crystal  space group  system  functional  result
LiMn₂N₃  Cmc2₁  -  r2SCAN  density 4.05 g/cm³; energy above competing phases 134 meV/atom; cohesive energy 4.16 eV/atom; states at Fermi level 0.23 per eV per atom
(011̄) Al₁₃Mn₂ surface  P1̄  -  r2SCAN  surface energy 1.13 J/m2
Rb₆Na₂MnW₆O₂₄·12H₂O  R3̄m  -  r2SCAN+U+rVV10  density 4.20 g/cm³; energy above competing phases 0 meV/atom
H₆LaMgNa  P3  -  r2SCAN  shear modulus 32 GPa; Young's modulus 75 GPa
Lu₆Ni₂Sn  Immm  -  PBEsol  magnetic moment 0.00 μB/atom
As₂S₅  Fdd2  -  the RPA on formation and cohesion (on r2SCAN's orbitals)  cohesive energy by the RPA 2.83 eV per atom
(0001) Bi₂O₆Sr surface  P3̄1m  -  r2SCAN  ionization potential 5.60 eV
Ni₅YZn₇  Imm2  -  r2SCAN  formation energy -0.30 eV/atom
S₃Sc₄Tl  P6₃/mmc  -  r2SCAN  magnetic moment 0.00 μB/atom
CuHf₃O  Cmcm  -  r2SCAN  magnetic moment 0.00 μB/atom
C₂H₆SeSCl₂  Cm  -  r2SCAN+rVV10  volume 14.0 Å³/atom
(0001) Co₆Ge₆Zr surface  P6/mmm  NSP calculation  r2SCAN  work function 4.93 eV